Computed values

low-cristobalite SiO2 (101) facet terminated by single silanols at 4.9/nm², C atom (in C3H9NSi; bonded to 3 H and Si) of the adsorbed product of the step O-SiMe2(NMe2)* + H → O-SiMe(NMe2)* + CH4 (earlier: SiMe2(NMe2)2 binds at O-H and loses NMe2 as HNMe2), surface coverage 0.61 nm⁻²
functional: r2SCAN+rVV10
remark: the product may have lower forms
bond length d(C-H): 1.09 Å
bond length d(C-Si): 1.86 Å
height above the topmost non-hydrogen atom of the adsorbate-free surface: 1.7 Å